Relaxed structures from a DFT study of the reaction B2H6(g) → BH3* + BH3(g) (dissociative adsorption) at the two atoms of one dimer (bare Ge and bare Ge) on otherwise H-covered Si(001)-2×1, with its top three layers of Ge

They can include metastable forms and reference structures, such as a clean host or a free molecule. Learned potentials proposed many of the starting structures, and made any amorphous part.

A slab (B2Ge48H52Si64), relaxed in r2SCAN+rVV10 with the first 64 atoms held:
166
Lattice="15.3748 0 0 0 15.3748 0 0 0 25" pbc="T T F"
H 1.922 0.789 6
H 5.766 0.789 6
H 9.609 0.789 6
H 13.453 0.789 6
H 1.922 3.055 6
H 5.766 3.055 6
H 9.609 3.055 6
H 13.453 3.055 6
H 1.922 4.633 6
H 5.766 4.633 6
H 9.609 4.633 6
H 13.453 4.633 6
H 1.922 6.899 6
H 5.766 6.899 6
H 9.609 6.899 6
H 13.453 6.899 6
H 1.922 8.476 6
H 5.766 8.476 6
H 9.609 8.476 6
H 13.453 8.476 6
H 1.922 10.742 6
H 5.766 10.742 6
H 9.609 10.742 6
H 13.453 10.742 6
H 1.922 12.32 6
H 5.766 12.32 6
H 9.609 12.32 6
H 13.453 12.32 6
H 1.922 14.586 6
H 5.766 14.586 6
H 9.609 14.586 6
H 13.453 14.586 6
Si 1.922 1.922 6.968
Si 5.766 1.922 6.968
Si 9.609 1.922 6.968
Si 13.453 1.922 6.968
Si 1.922 5.766 6.968
Si 5.766 5.766 6.968
Si 9.609 5.766 6.968
Si 13.453 5.766 6.968
Si 1.922 9.609 6.968
Si 5.766 9.609 6.968
Si 9.609 9.609 6.968
Si 13.453 9.609 6.968
Si 1.922 13.453 6.968
Si 5.766 13.453 6.968
Si 9.609 13.453 6.968
Si 13.453 13.453 6.968
Si 0 1.922 8.327
Si 3.844 1.922 8.327
Si 7.687 1.922 8.327
Si 11.531 1.922 8.327
Si 0 5.766 8.327
Si 3.844 5.766 8.327
Si 7.687 5.766 8.327
Si 11.531 5.766 8.327
Si 0 9.609 8.327
Si 3.844 9.609 8.327
Si 7.687 9.609 8.327
Si 11.531 9.609 8.327
Si 0 13.453 8.327
Si 3.844 13.453 8.327
Si 7.687 13.453 8.327
Si 11.531 13.453 8.327
Si 3.87 0 9.686
Si 7.665 0 9.686
Si 11.558 0 9.684
Si 15.353 0 9.684
Si 3.867 3.844 9.685
Si 7.664 3.845 9.688
Si 11.556 3.844 9.685
Si 15.348 3.845 9.686
Si 3.864 7.687 9.683
Si 7.663 7.687 9.68
Si 11.559 7.687 9.686
Si 15.349 7.687 9.684
Si 3.867 11.531 9.685
Si 7.664 11.53 9.688
Si 11.557 11.531 9.683
Si 15.348 11.53 9.686
Si 1.923 0 10.972
Si 9.612 -0.001 10.97
Si 1.921 3.843 10.971
Si 9.61 3.841 10.976
Si 1.92 7.688 10.972
Si 9.605 7.688 10.965
Si 1.921 11.532 10.97
Si 9.612 11.537 10.972
Si 5.768 -0.001 11.106
Si 13.457 0 11.101
Si 5.765 3.841 11.105
Si 13.45 3.847 11.106
Si 5.765 7.688 11.094
Si 13.458 7.687 11.107
Si 5.765 11.533 11.105
Si 13.45 11.527 11.106
Ge 1.923 1.922 12.332
Ge 9.615 1.918 12.331
Ge 1.918 5.765 12.331
Ge 9.646 5.772 12.334
Ge 1.92 9.611 12.33
Ge 9.649 9.606 12.328
Ge 1.922 13.453 12.331
Ge 9.613 13.455 12.334
Ge 5.768 1.921 12.546
Ge 13.454 1.921 12.537
Ge 5.754 5.773 12.536
Ge 13.428 5.765 12.548
Ge 5.755 9.601 12.537
Ge 13.429 9.609 12.547
Ge 5.769 13.452 12.548
Ge 13.453 13.453 12.537
Ge 0.087 1.922 13.901
Ge 3.757 1.921 13.904
Ge 7.781 1.919 13.901
Ge 11.451 1.929 13.901
Ge 7.766 5.735 13.899
Ge 0.073 5.761 13.89
Ge 3.75 5.769 13.909
Ge 0.075 9.613 13.888
Ge 3.751 9.609 13.909
Ge 7.772 9.636 13.887
Ge 7.78 13.448 13.909
Ge 11.45 13.444 13.902
Ge 0.086 13.452 13.901
Ge 3.756 13.454 13.903
Ge 11.447 5.882 13.956
Ge 11.448 9.493 13.952
Ge 8.76 7.69 14.901
Ge 0.682 -0.001 15.218
Ge 3.158 0 15.221
Ge 10.859 -0.001 15.217
Ge 0.679 3.847 15.217
Ge 3.157 3.843 15.221
Ge 8.415 3.83 15.219
Ge 10.892 3.882 15.192
Ge 0.653 7.687 15.202
Ge 3.122 7.69 15.216
Ge 0.679 11.527 15.216
Ge 3.156 11.533 15.221
Ge 8.415 11.531 15.222
Ge 10.892 11.491 15.192
Ge 8.381 15.373 15.222
Ge 11.166 7.688 15.642
H 0.092 -0.001 16.636
H 3.751 0 16.638
H 7.789 0.003 16.64
H 11.445 0 16.637
H 0.091 3.846 16.636
H 3.752 3.848 16.639
H 7.797 3.842 16.625
H 11.441 3.842 16.627
H 0.074 7.687 16.625
H 3.671 7.693 16.649
H 0.089 11.527 16.634
H 3.748 11.53 16.639
H 7.799 11.5 16.63
H 11.445 11.529 16.626
H 6.222 6.591 16.829
H 6.068 8.632 16.84
H 7.936 7.722 16.902
B 6.756 7.729 17.182
B 6.181 6.389 18.141
H 6.954 5.539 18.435
H 5.041 6.364 18.467
H 6.682 7.567 18.478

A slab (B2Ge48H52Si64), relaxed in r2SCAN+rVV10 with the first 64 atoms held:
166
Lattice="15.3748 0 0 0 15.3748 0 0 0 25" pbc="T T F"
H 1.922 0.789 6
H 5.766 0.789 6
H 9.609 0.789 6
H 13.453 0.789 6
H 1.922 3.055 6
H 5.766 3.055 6
H 9.609 3.055 6
H 13.453 3.055 6
H 1.922 4.633 6
H 5.766 4.633 6
H 9.609 4.633 6
H 13.453 4.633 6
H 1.922 6.899 6
H 5.766 6.899 6
H 9.609 6.899 6
H 13.453 6.899 6
H 1.922 8.476 6
H 5.766 8.476 6
H 9.609 8.476 6
H 13.453 8.476 6
H 1.922 10.742 6
H 5.766 10.742 6
H 9.609 10.742 6
H 13.453 10.742 6
H 1.922 12.32 6
H 5.766 12.32 6
H 9.609 12.32 6
H 13.453 12.32 6
H 1.922 14.586 6
H 5.766 14.586 6
H 9.609 14.586 6
H 13.453 14.586 6
Si 1.922 1.922 6.968
Si 5.766 1.922 6.968
Si 9.609 1.922 6.968
Si 13.453 1.922 6.968
Si 1.922 5.766 6.968
Si 5.766 5.766 6.968
Si 9.609 5.766 6.968
Si 13.453 5.766 6.968
Si 1.922 9.609 6.968
Si 5.766 9.609 6.968
Si 9.609 9.609 6.968
Si 13.453 9.609 6.968
Si 1.922 13.453 6.968
Si 5.766 13.453 6.968
Si 9.609 13.453 6.968
Si 13.453 13.453 6.968
Si 0 1.922 8.327
Si 3.844 1.922 8.327
Si 7.687 1.922 8.327
Si 11.531 1.922 8.327
Si 0 5.766 8.327
Si 3.844 5.766 8.327
Si 7.687 5.766 8.327
Si 11.531 5.766 8.327
Si 0 9.609 8.327
Si 3.844 9.609 8.327
Si 7.687 9.609 8.327
Si 11.531 9.609 8.327
Si 0 13.453 8.327
Si 3.844 13.453 8.327
Si 7.687 13.453 8.327
Si 11.531 13.453 8.327
Si 3.869 0 9.687
Si 7.665 0 9.686
Si 11.557 0 9.685
Si 15.352 0 9.684
Si 3.868 3.844 9.686
Si 7.664 3.845 9.688
Si 11.557 3.842 9.682
Si 15.348 3.845 9.686
Si 3.864 7.688 9.683
Si 7.663 7.687 9.68
Si 11.559 7.688 9.685
Si 15.349 7.687 9.684
Si 3.867 11.531 9.686
Si 7.663 11.529 9.688
Si 11.555 11.531 9.685
Si 15.348 11.53 9.686
Si 1.923 0 10.972
Si 9.611 0 10.971
Si 1.922 3.844 10.971
Si 9.613 3.837 10.971
Si 1.92 7.687 10.972
Si 9.606 7.686 10.964
Si 1.921 11.532 10.971
Si 9.609 11.533 10.976
Si 5.768 0.001 11.106
Si 13.456 0 11.101
Si 5.766 3.844 11.107
Si 13.45 3.847 11.105
Si 5.765 7.687 11.095
Si 13.458 7.687 11.106
Si 5.764 11.533 11.106
Si 13.449 11.528 11.105
Ge 1.922 1.922 12.332
Ge 9.612 1.919 12.335
Ge 1.921 5.765 12.332
Ge 9.651 5.767 12.326
Ge 1.919 9.61 12.331
Ge 9.647 9.601 12.335
Ge 1.922 13.453 12.332
Ge 9.614 13.455 12.332
Ge 5.768 1.923 12.549
Ge 13.453 1.922 12.537
Ge 5.755 5.775 12.541
Ge 13.429 5.765 12.546
Ge 5.753 9.6 12.539
Ge 13.428 9.61 12.545
Ge 5.767 13.453 12.547
Ge 13.453 13.453 12.537
Ge 0.086 1.923 13.9
Ge 3.756 1.923 13.904
Ge 7.779 1.926 13.909
Ge 11.45 1.931 13.902
Ge 7.777 5.738 13.885
Ge 0.073 5.761 13.887
Ge 3.75 5.77 13.914
Ge 0.072 9.615 13.888
Ge 3.748 9.606 13.912
Ge 7.767 9.635 13.899
Ge 11.449 13.446 13.902
Ge 0.086 13.453 13.901
Ge 3.756 13.454 13.904
Ge 7.779 13.454 13.903
Ge 11.449 5.881 13.951
Ge 11.449 9.494 13.955
Ge 8.77 7.682 14.9
Ge 0.681 0.001 15.218
Ge 3.157 0.001 15.221
Ge 8.381 0.001 15.223
Ge 10.859 0.001 15.217
Ge 0.677 3.848 15.216
Ge 3.154 3.842 15.223
Ge 8.415 3.844 15.221
Ge 10.892 3.884 15.193
Ge 0.645 7.688 15.201
Ge 3.114 7.688 15.221
Ge 0.677 11.527 15.217
Ge 3.155 11.534 15.222
Ge 8.415 11.54 15.219
Ge 10.892 11.492 15.193
Ge 11.174 7.687 15.641
H 0.091 0 16.636
H 3.75 0 16.638
H 11.444 0 16.637
H 0.087 3.847 16.633
H 3.746 3.844 16.641
H 11.445 3.846 16.626
H 7.796 3.879 16.628
H 6.008 6.986 16.586
H 0.06 7.687 16.621
H 0.088 11.527 16.635
H 3.75 11.531 16.639
H 7.793 11.52 16.625
H 11.44 11.532 16.629
H 7.789 15.371 16.641
H 3.656 7.693 16.656
H 6.362 8.986 16.835
H 7.941 7.675 16.917
B 6.745 7.764 17.092
B 6.217 9.044 18.153
H 6.547 7.783 18.386
H 5.058 9.166 18.38
H 7.043 9.758 18.616

A slab (B2Ge48H52Si64), relaxed in r2SCAN+rVV10 with the first 64 atoms held:
166
Lattice="15.3748 0 0 0 15.3748 0 0 0 25" pbc="T T F"
H 1.922 0.789 6
H 5.766 0.789 6
H 9.609 0.789 6
H 13.453 0.789 6
H 1.922 3.055 6
H 5.766 3.055 6
H 9.609 3.055 6
H 13.453 3.055 6
H 1.922 4.633 6
H 5.766 4.633 6
H 9.609 4.633 6
H 13.453 4.633 6
H 1.922 6.899 6
H 5.766 6.899 6
H 9.609 6.899 6
H 13.453 6.899 6
H 1.922 8.476 6
H 5.766 8.476 6
H 9.609 8.476 6
H 13.453 8.476 6
H 1.922 10.742 6
H 5.766 10.742 6
H 9.609 10.742 6
H 13.453 10.742 6
H 1.922 12.32 6
H 5.766 12.32 6
H 9.609 12.32 6
H 13.453 12.32 6
H 1.922 14.586 6
H 5.766 14.586 6
H 9.609 14.586 6
H 13.453 14.586 6
Si 1.922 1.922 6.968
Si 5.766 1.922 6.968
Si 9.609 1.922 6.968
Si 13.453 1.922 6.968
Si 1.922 5.766 6.968
Si 5.766 5.766 6.968
Si 9.609 5.766 6.968
Si 13.453 5.766 6.968
Si 1.922 9.609 6.968
Si 5.766 9.609 6.968
Si 9.609 9.609 6.968
Si 13.453 9.609 6.968
Si 1.922 13.453 6.968
Si 5.766 13.453 6.968
Si 9.609 13.453 6.968
Si 13.453 13.453 6.968
Si 0 1.922 8.327
Si 3.844 1.922 8.327
Si 7.687 1.922 8.327
Si 11.531 1.922 8.327
Si 0 5.766 8.327
Si 3.844 5.766 8.327
Si 7.687 5.766 8.327
Si 11.531 5.766 8.327
Si 0 9.609 8.327
Si 3.844 9.609 8.327
Si 7.687 9.609 8.327
Si 11.531 9.609 8.327
Si 0 13.453 8.327
Si 3.844 13.453 8.327
Si 7.687 13.453 8.327
Si 11.531 13.453 8.327
Si 3.869 0 9.686
Si 7.665 0 9.686
Si 11.557 0 9.685
Si 15.352 0 9.684
Si 3.865 3.843 9.684
Si 7.665 3.845 9.687
Si 11.557 3.844 9.686
Si 15.346 3.845 9.687
Si 3.862 7.687 9.682
Si 7.664 7.687 9.679
Si 11.56 7.687 9.687
Si 15.348 7.687 9.685
Si 3.865 11.532 9.684
Si 7.666 11.53 9.687
Si 11.559 11.531 9.685
Si 15.346 11.53 9.688
Si 1.923 0 10.972
Si 9.611 0 10.972
Si 1.919 3.844 10.971
Si 9.611 3.84 10.974
Si 1.919 7.687 10.972
Si 9.606 7.687 10.965
Si 1.92 11.531 10.971
Si 9.614 11.536 10.972
Si 5.769 0 11.105
Si 13.456 0 11.102
Si 5.764 3.838 11.1
Si 13.45 3.851 11.112
Si 5.765 7.687 11.09
Si 13.457 7.687 11.111
Si 5.765 11.536 11.099
Si 13.45 11.523 11.112
Ge 1.921 1.922 12.331
Ge 9.613 1.919 12.334
Ge 1.918 5.765 12.331
Ge 9.645 5.77 12.332
Ge 1.919 9.609 12.331
Ge 9.652 9.606 12.328
Ge 1.921 13.453 12.331
Ge 9.613 13.455 12.335
Ge 5.768 1.922 12.546
Ge 13.453 1.922 12.539
Ge 5.752 5.769 12.527
Ge 5.752 9.605 12.525
Ge 5.768 13.453 12.546
Ge 13.452 13.453 12.54
Ge 13.43 5.771 12.559
Ge 13.43 9.604 12.559
Ge 0.086 1.923 13.902
Ge 3.756 1.921 13.902
Ge 7.779 1.922 13.905
Ge 11.449 1.929 13.904
Ge 7.761 5.731 13.886
Ge 0.08 5.767 13.899
Ge 3.754 5.764 13.902
Ge 0.082 9.607 13.899
Ge 3.755 9.61 13.902
Ge 7.766 9.646 13.873
Ge 7.778 13.45 13.907
Ge 11.448 13.444 13.905
Ge 0.086 13.452 13.902
Ge 3.756 13.454 13.901
Ge 11.44 5.883 13.959
Ge 11.442 9.493 13.963
Ge 8.73 7.69 14.885
Ge 0.683 0 15.218
Ge 3.159 0 15.22
Ge 8.379 -0.001 15.223
Ge 10.857 0 15.219
Ge 0.682 3.847 15.218
Ge 3.159 3.843 15.22
Ge 8.411 3.837 15.221
Ge 10.888 3.882 15.194
Ge 0.684 7.687 15.219
Ge 3.161 7.687 15.218
Ge 0.682 11.528 15.217
Ge 3.159 11.533 15.218
Ge 8.409 11.532 15.221
Ge 10.886 11.492 15.198
Ge 11.133 7.687 15.648
H 0.094 -0.001 16.637
H 3.753 0 16.637
H 7.786 0 16.64
H 11.442 0 16.639
H 0.096 3.843 16.637
H 3.754 3.847 16.636
H 11.438 3.845 16.629
H 7.796 3.86 16.629
H 0.1 7.688 16.639
H 3.761 7.688 16.633
H 7.41 7.852 16.601
H 0.096 11.53 16.637
H 3.754 11.53 16.635
H 7.785 11.498 16.625
H 11.436 11.531 16.633
B 7.416 7.381 17.717
H 6.744 6.432 17.947
H 8.645 7.168 18.093
H 7.136 8.346 18.55
H 9.037 9.125 18.554
B 8.403 8.186 18.906
H 8.417 7.779 20.02

A slab (BGe48H49Si64), relaxed in r2SCAN+rVV10 with the first 64 atoms held:
162
Lattice="15.3748 0 0 0 15.3748 0 0 0 25" pbc="T T F"
H 1.922 0.789 6
H 5.766 0.789 6
H 9.609 0.789 6
H 13.453 0.789 6
H 1.922 3.055 6
H 5.766 3.055 6
H 9.609 3.055 6
H 13.453 3.055 6
H 1.922 4.633 6
H 5.766 4.633 6
H 9.609 4.633 6
H 13.453 4.633 6
H 1.922 6.899 6
H 5.766 6.899 6
H 9.609 6.899 6
H 13.453 6.899 6
H 1.922 8.476 6
H 5.766 8.476 6
H 9.609 8.476 6
H 13.453 8.476 6
H 1.922 10.742 6
H 5.766 10.742 6
H 9.609 10.742 6
H 13.453 10.742 6
H 1.922 12.32 6
H 5.766 12.32 6
H 9.609 12.32 6
H 13.453 12.32 6
H 1.922 14.586 6
H 5.766 14.586 6
H 9.609 14.586 6
H 13.453 14.586 6
Si 1.922 1.922 6.968
Si 5.766 1.922 6.968
Si 9.609 1.922 6.968
Si 13.453 1.922 6.968
Si 1.922 5.766 6.968
Si 5.766 5.766 6.968
Si 9.609 5.766 6.968
Si 13.453 5.766 6.968
Si 1.922 9.609 6.968
Si 5.766 9.609 6.968
Si 9.609 9.609 6.968
Si 13.453 9.609 6.968
Si 1.922 13.453 6.968
Si 5.766 13.453 6.968
Si 9.609 13.453 6.968
Si 13.453 13.453 6.968
Si 0 1.922 8.327
Si 3.844 1.922 8.327
Si 7.687 1.922 8.327
Si 11.531 1.922 8.327
Si 0 5.766 8.327
Si 3.844 5.766 8.327
Si 7.687 5.766 8.327
Si 11.531 5.766 8.327
Si 0 9.609 8.327
Si 3.844 9.609 8.327
Si 7.687 9.609 8.327
Si 11.531 9.609 8.327
Si 0 13.453 8.327
Si 3.844 13.453 8.327
Si 7.687 13.453 8.327
Si 11.531 13.453 8.327
Si 3.866 0 9.684
Si 7.66 0 9.685
Si 11.554 0 9.686
Si 15.349 0 9.687
Si 3.869 3.843 9.684
Si 7.663 3.847 9.689
Si 11.556 3.845 9.686
Si 15.356 3.842 9.682
Si 3.868 7.687 9.684
Si 7.656 7.688 9.688
Si 11.555 7.687 9.681
Si 15.356 7.687 9.682
Si 3.869 11.531 9.684
Si 7.663 11.528 9.689
Si 11.556 11.53 9.686
Si 15.356 11.533 9.682
Si 1.921 0 10.972
Si 9.607 0 10.97
Si 1.924 3.843 10.972
Si 9.613 3.84 10.978
Si 1.923 7.687 10.973
Si 9.611 7.687 10.967
Si 1.924 11.531 10.972
Si 9.613 11.534 10.979
Si 5.761 0 11.102
Si 13.45 0 11.107
Si 5.762 3.845 11.105
Si 13.457 3.833 11.096
Si 5.758 7.687 11.11
Si 13.454 7.687 11.093
Si 5.762 11.53 11.106
Si 13.458 11.541 11.096
Ge 1.922 1.922 12.331
Ge 9.605 1.918 12.335
Ge 1.924 5.765 12.331
Ge 9.567 5.777 12.34
Ge 1.924 9.61 12.331
Ge 9.568 9.597 12.341
Ge 1.922 13.453 12.331
Ge 9.605 13.457 12.335
Ge 5.761 1.921 12.54
Ge 13.452 1.922 12.549
Ge 5.762 5.763 12.547
Ge 13.475 5.762 12.52
Ge 5.763 9.612 12.547
Ge 13.475 9.613 12.52
Ge 5.761 13.454 12.54
Ge 13.452 13.453 12.549
Ge 0.089 1.921 13.904
Ge 3.755 1.924 13.904
Ge 7.767 1.927 13.901
Ge 11.439 1.922 13.907
Ge 11.478 5.718 13.893
Ge 0.091 5.763 13.904
Ge 3.753 5.77 13.906
Ge 7.747 5.824 13.94
Ge 7.748 9.55 13.94
Ge 0.092 9.611 13.904
Ge 3.754 9.605 13.907
Ge 11.48 9.659 13.894
Ge 7.767 13.448 13.901
Ge 0.089 13.453 13.904
Ge 3.755 13.451 13.904
Ge 11.439 13.454 13.906
Ge 10.54 7.688 14.847
Ge 0.685 0 15.222
Ge 3.161 0 15.22
Ge 8.359 0 15.218
Ge 10.836 0.001 15.226
Ge 0.685 3.841 15.222
Ge 3.162 3.847 15.223
Ge 10.798 3.831 15.229
Ge 8.324 3.863 15.215
Ge 0.682 7.687 15.218
Ge 3.158 7.688 15.231
Ge 0.686 11.533 15.222
Ge 3.162 11.529 15.223
Ge 8.325 11.511 15.216
Ge 10.799 11.545 15.23
Ge 8.115 7.687 15.477
H 0.09 0 16.637
H 3.751 0.001 16.637
H 7.771 0 16.636
H 11.429 0 16.641
H 0.087 3.844 16.636
H 3.75 3.844 16.64
H 7.764 3.828 16.64
H 11.423 3.865 16.63
H 0.08 7.687 16.63
H 3.732 7.688 16.649
H 0.087 11.529 16.636
H 3.75 11.532 16.64
H 7.764 11.546 16.641
H 11.424 11.512 16.63
H 6.256 7.677 17.259
B 7.453 7.684 17.454
H 7.902 6.663 17.914
H 7.89 8.711 17.913

A slab (BGe48H49Si64), relaxed in r2SCAN+rVV10 with the first 64 atoms held:
162
Lattice="15.3748 0 0 0 15.3748 0 0 0 25" pbc="T T F"
H 1.922 0.789 6
H 5.766 0.789 6
H 9.609 0.789 6
H 13.453 0.789 6
H 1.922 3.055 6
H 5.766 3.055 6
H 9.609 3.055 6
H 13.453 3.055 6
H 1.922 4.633 6
H 5.766 4.633 6
H 9.609 4.633 6
H 13.453 4.633 6
H 1.922 6.899 6
H 5.766 6.899 6
H 9.609 6.899 6
H 13.453 6.899 6
H 1.922 8.476 6
H 5.766 8.476 6
H 9.609 8.476 6
H 13.453 8.476 6
H 1.922 10.742 6
H 5.766 10.742 6
H 9.609 10.742 6
H 13.453 10.742 6
H 1.922 12.32 6
H 5.766 12.32 6
H 9.609 12.32 6
H 13.453 12.32 6
H 1.922 14.586 6
H 5.766 14.586 6
H 9.609 14.586 6
H 13.453 14.586 6
Si 1.922 1.922 6.968
Si 5.766 1.922 6.968
Si 9.609 1.922 6.968
Si 13.453 1.922 6.968
Si 1.922 5.766 6.968
Si 5.766 5.766 6.968
Si 9.609 5.766 6.968
Si 13.453 5.766 6.968
Si 1.922 9.609 6.968
Si 5.766 9.609 6.968
Si 9.609 9.609 6.968
Si 13.453 9.609 6.968
Si 1.922 13.453 6.968
Si 5.766 13.453 6.968
Si 9.609 13.453 6.968
Si 13.453 13.453 6.968
Si 0 1.922 8.327
Si 3.844 1.922 8.327
Si 7.687 1.922 8.327
Si 11.531 1.922 8.327
Si 0 5.766 8.327
Si 3.844 5.766 8.327
Si 7.687 5.766 8.327
Si 11.531 5.766 8.327
Si 0 9.609 8.327
Si 3.844 9.609 8.327
Si 7.687 9.609 8.327
Si 11.531 9.609 8.327
Si 0 13.453 8.327
Si 3.844 13.453 8.327
Si 7.687 13.453 8.327
Si 11.531 13.453 8.327
Si 3.87 0 9.687
Si 7.665 0 9.686
Si 11.558 0 9.685
Si 15.353 0 9.684
Si 3.862 3.842 9.682
Si 7.663 3.845 9.686
Si 11.556 3.846 9.689
Si 15.349 3.843 9.684
Si 3.863 7.687 9.682
Si 7.664 7.688 9.681
Si 11.563 7.687 9.688
Si 15.35 7.688 9.684
Si 3.863 11.532 9.682
Si 7.663 11.53 9.686
Si 11.556 11.528 9.69
Si 15.349 11.531 9.684
Si 1.923 0 10.972
Si 9.612 0 10.97
Si 1.919 3.843 10.972
Si 9.605 3.84 10.978
Si 1.92 7.687 10.972
Si 9.607 7.688 10.968
Si 1.919 11.531 10.972
Si 9.606 11.533 10.98
Si 5.769 0 11.107
Si 13.457 0 11.102
Si 5.761 3.833 11.095
Si 13.456 3.845 11.106
Si 5.765 7.687 11.092
Si 13.46 7.687 11.111
Si 5.761 11.542 11.096
Si 13.456 11.529 11.107
Ge 1.922 1.921 12.331
Ge 9.613 1.918 12.335
Ge 1.919 5.765 12.331
Ge 9.649 5.776 12.339
Ge 1.919 9.609 12.331
Ge 9.651 9.597 12.344
Ge 1.922 13.453 12.332
Ge 9.614 13.457 12.335
Ge 5.766 1.922 12.548
Ge 13.457 1.921 12.54
Ge 5.743 5.761 12.519
Ge 13.456 5.763 12.548
Ge 5.744 9.613 12.519
Ge 13.456 9.611 12.55
Ge 5.767 13.453 12.548
Ge 13.458 13.454 12.541
Ge 0.089 1.923 13.904
Ge 3.755 1.922 13.904
Ge 7.779 1.923 13.907
Ge 11.451 1.928 13.902
Ge 7.738 5.717 13.893
Ge 0.09 5.77 13.908
Ge 3.752 5.763 13.901
Ge 11.468 5.825 13.938
Ge 0.092 9.603 13.909
Ge 3.753 9.612 13.9
Ge 11.471 9.551 13.944
Ge 7.737 9.659 13.897
Ge 11.451 13.45 13.902
Ge 0.09 13.45 13.904
Ge 3.756 13.454 13.904
Ge 7.78 13.454 13.906
Ge 8.677 7.688 14.848
Ge 0.683 0 15.221
Ge 3.16 0 15.222
Ge 8.381 0 15.225
Ge 10.859 0.003 15.218
Ge 0.682 3.846 15.224
Ge 3.158 3.843 15.222
Ge 8.42 3.831 15.231
Ge 10.894 3.864 15.216
Ge 0.692 7.686 15.234
Ge 3.169 7.688 15.216
Ge 0.684 11.528 15.224
Ge 3.16 11.533 15.221
Ge 8.419 11.546 15.231
Ge 10.893 11.514 15.217
Ge 11.1 7.685 15.478
H 0.093 0 16.637
H 3.754 0 16.637
H 7.788 -0.001 16.641
H 11.447 0.003 16.635
H 0.093 3.842 16.64
H 3.759 3.848 16.634
H 11.455 3.834 16.641
H 7.795 3.864 16.631
H 3.788 7.687 16.621
H 0.096 11.531 16.641
H 3.762 11.528 16.634
H 7.792 11.514 16.631
H 11.452 11.548 16.643
H 0.118 7.684 16.653
H 12.958 7.557 17.25
B 11.765 7.64 17.453
H 11.258 6.645 17.912
H 11.391 8.688 17.92

A slab (BGe48H49Si64), relaxed in r2SCAN+rVV10 with the first 64 atoms held:
162
Lattice="15.3748 0 0 0 15.3748 0 0 0 25" pbc="T T F"
H 1.922 0.789 6
H 5.766 0.789 6
H 9.609 0.789 6
H 13.453 0.789 6
H 1.922 3.055 6
H 5.766 3.055 6
H 9.609 3.055 6
H 13.453 3.055 6
H 1.922 4.633 6
H 5.766 4.633 6
H 9.609 4.633 6
H 13.453 4.633 6
H 1.922 6.899 6
H 5.766 6.899 6
H 9.609 6.899 6
H 13.453 6.899 6
H 1.922 8.476 6
H 5.766 8.476 6
H 9.609 8.476 6
H 13.453 8.476 6
H 1.922 10.742 6
H 5.766 10.742 6
H 9.609 10.742 6
H 13.453 10.742 6
H 1.922 12.32 6
H 5.766 12.32 6
H 9.609 12.32 6
H 13.453 12.32 6
H 1.922 14.586 6
H 5.766 14.586 6
H 9.609 14.586 6
H 13.453 14.586 6
Si 1.922 1.922 6.968
Si 5.766 1.922 6.968
Si 9.609 1.922 6.968
Si 13.453 1.922 6.968
Si 1.922 5.766 6.968
Si 5.766 5.766 6.968
Si 9.609 5.766 6.968
Si 13.453 5.766 6.968
Si 1.922 9.609 6.968
Si 5.766 9.609 6.968
Si 9.609 9.609 6.968
Si 13.453 9.609 6.968
Si 1.922 13.453 6.968
Si 5.766 13.453 6.968
Si 9.609 13.453 6.968
Si 13.453 13.453 6.968
Si 0 1.922 8.327
Si 3.844 1.922 8.327
Si 7.687 1.922 8.327
Si 11.531 1.922 8.327
Si 0 5.766 8.327
Si 3.844 5.766 8.327
Si 7.687 5.766 8.327
Si 11.531 5.766 8.327
Si 0 9.609 8.327
Si 3.844 9.609 8.327
Si 7.687 9.609 8.327
Si 11.531 9.609 8.327
Si 0 13.453 8.327
Si 3.844 13.453 8.327
Si 7.687 13.453 8.327
Si 11.531 13.453 8.327
Si 3.87 0 9.687
Si 7.665 0 9.686
Si 11.559 0 9.685
Si 15.353 0 9.684
Si 3.863 3.843 9.684
Si 7.662 3.845 9.686
Si 11.556 3.846 9.688
Si 15.35 3.843 9.684
Si 3.863 7.687 9.683
Si 7.661 7.687 9.68
Si 11.562 7.687 9.687
Si 15.351 7.687 9.684
Si 3.864 11.532 9.684
Si 7.662 11.53 9.686
Si 11.556 11.529 9.688
Si 15.351 11.532 9.684
Si 1.923 0 10.973
Si 9.612 0 10.971
Si 1.92 3.844 10.973
Si 9.604 3.839 10.976
Si 1.92 7.687 10.974
Si 9.606 7.688 10.964
Si 1.92 11.531 10.973
Si 9.606 11.535 10.976
Si 5.769 0 11.107
Si 13.457 0 11.102
Si 5.762 3.836 11.099
Si 13.456 3.845 11.105
Si 5.764 7.687 11.094
Si 13.461 7.687 11.109
Si 5.762 11.539 11.099
Si 13.457 11.531 11.104
Ge 1.922 1.922 12.332
Ge 9.614 1.918 12.335
Ge 1.918 5.766 12.333
Ge 9.646 5.777 12.334
Ge 1.92 9.609 12.332
Ge 9.649 9.598 12.336
Ge 1.923 13.453 12.332
Ge 9.615 13.456 12.335
Ge 5.766 1.922 12.549
Ge 13.458 1.921 12.54
Ge 5.744 5.765 12.525
Ge 13.456 5.763 12.546
Ge 5.746 9.61 12.525
Ge 13.457 9.613 12.545
Ge 5.766 13.453 12.549
Ge 13.458 13.454 12.54
Ge 0.089 1.924 13.904
Ge 3.755 1.922 13.905
Ge 7.78 1.92 13.906
Ge 11.452 1.927 13.901
Ge 7.743 5.719 13.898
Ge 0.088 5.77 13.909
Ge 3.75 5.765 13.906
Ge 11.465 5.825 13.93
Ge 11.469 9.549 13.933
Ge 0.09 9.605 13.908
Ge 3.752 9.61 13.905
Ge 7.746 9.651 13.896
Ge 11.453 13.447 13.901
Ge 0.09 13.451 13.904
Ge 3.755 13.453 13.904
Ge 7.78 13.451 13.905
Ge 8.698 7.684 14.859
Ge 0.683 0 15.22
Ge 3.159 0 15.222
Ge 10.86 0 15.219
Ge 0.68 3.846 15.225
Ge 3.157 3.842 15.223
Ge 8.421 3.828 15.23
Ge 10.895 3.866 15.213
Ge 0.679 7.688 15.235
Ge 3.157 7.689 15.222
Ge 0.682 11.528 15.224
Ge 3.159 11.533 15.223
Ge 8.421 11.543 15.228
Ge 10.896 11.508 15.212
Ge 8.382 15.373 15.225
Ge 11.129 7.687 15.478
H 0.093 -0.001 16.637
H 3.754 0.001 16.637
H 11.448 0.001 16.636
H 0.092 3.843 16.641
H 3.755 3.845 16.637
H 11.457 3.841 16.638
H 7.797 3.86 16.631
H 0.095 7.689 16.65
H 3.766 7.69 16.631
H 0.094 11.531 16.641
H 3.758 11.53 16.636
H 7.797 11.51 16.629
H 11.456 11.537 16.638
H 7.789 15.372 16.641
H 12.71 6.699 17.289
B 12.006 7.679 17.39
H 12.591 8.738 17.374
H 11.107 7.592 18.186
